First-principles data

Formula  Space group  Case  Functional  Remark  log10 of the vacancy concentration per host atom required to trap 50% of the I at 100 °C  log10 of the vacancy concentration per host atom required to trap 50% of the I at 400 °C  log10 of the vacancy concentration per host atom required to trap 50% of the I at 800 °C
Ni3Si  Pm-3m, No. 221  iodine trapped by the silicon vacancy  r²SCAN+rVV10 on rescaled r²SCAN geometries  not checked against measurements; the lowest interstitial has a host atom off its site, which may take a high barrier to reach; the whole cell distorts with the interstitial, so it may depend much on the cell's size; the small cell strains the interstitial, raising its energy  -96.3  -52.8  -32.5